{"formula": "Zn4S2SeTe", "sg": "I-4", "xc": "HSE06", "a-axis lattice constant [angstrom]": 5.679, "cell parameter along the c axis [angstrom]": 11.31}